Computed values

Calculations on monoclinic BaLaN$_4$ (10$\bar{1}$) in C2, No. 5 with r2SCAN yield a γ$_{surf}$ of 0.57 J/m².

With r2SCAN, we obtain for tetragonal Ge$_3$LaNi in I4mm, No. 107 a lowest principal value of ρ$_e$-ph at room temperature from the r2SCAN functional of 11.26 micro-ohm cm, a resistivity anisotropy ρ$_{max}$/ρ$_{min}$ (r2SCAN) of 3.58, a phonon-limited resistivity at 77 K from the Ziman formula (r2SCAN) of 2.44 micro-ohm cm, a phonon-limited (1/ρ)(dρ/dT) at room temperature from r2SCAN of 0.358 % per K, a τ$_{Drude}$ (300 K, r2SCAN) of 15.7 fs and a r2SCAN plasma frequency of 4.59 eV.

Calculations on trigonal As$_6$Ga$_2$Mn$_6$Na$_3$Te$_2$ (10$\bar{1}$0) in P$\bar{3}$m1, No. 164 with r2SCAN yield an electron work function of 3.63 eV.

Calculations on orthorhombic ordered SbTe$_{0.5}$S$_{2.5}$ in Cmcm, No. 63 with r2SCAN, with a whole hole yield a X-ray absorption cross section at the first maximum of the sulfur K edge in the full-core-hole approximation of 0.157 Mb, a position of the lowest-energy peak in the sulfur K-edge X-ray absorption spectrum calculated with a full 1s core hole of 2471.3 eV, an energy of the first inflection in the sulfur K-edge XANES in the full core-hole (FCH) approximation of 2469.8 eV and an energy of the strongest S K-edge peak (full core hole) of 2471.3 eV.

With HSE06, we obtain for orthorhombic BeO$_5$Sn$_2$ in Cmcm, No. 63 a formation energy from the elements of -1.81 eV atom⁻¹.

With r2SCAN, we obtain for tetragonal GaLaN$_2$ in I$\bar{4}$2d, No. 122 a D$_{calc}$ of 6.77 g/cm^3, a formation energy ΔE$_{cp}$ relative to the most competing phases of 146 meV atom⁻¹ and a crystal binding energy relative to isolated atoms of 5.05 eV atom⁻¹.

Calculations on the (111) surface of HfSi2 in Fddd with r2SCAN yield a γ$_{surf}$ of 1.37 J/m².

Calculations on cubic TeZn in F$\bar{4}$3m, No. 216 with r2SCAN+rVV10 yield a D$_{calc}$ of 5.70 g/cm^3, a formation energy ΔE$_{cp}$ relative to the most competing phases of -363 meV atom⁻¹ and a crystal binding energy relative to isolated atoms of 2.63 eV atom⁻¹. In the lab, TeZn (F-43m) shows a density of 5.639 g/cm³ (zincblende) and a cohesive energy of 107 kcal/mol.